{"formula": "CaPdAgIn", "sg": "F-43m, no. 216", "xc": "r2SCAN", "volume [Å³ per atom]": 20.2}